rev-vdW-DF2 predicts that the band of the Si-N stretch of NH2 bonded to Si (mixed with the motion of the slab's own bonds; 4 modes per cell) at the reacting site before the step Ru(chd)(CO)3 → Ru(chd)(CO)2* + CO (chd = 1,3-cyclohexadiene) on β-Si$_3$N$_4$(0001) with 6.0 NH$_2$/nm² and 6.0 NH/nm² (1.5 nm² cell) has a mean internuclear distance r of the bonds taking part in the stretch of 1.741 Å.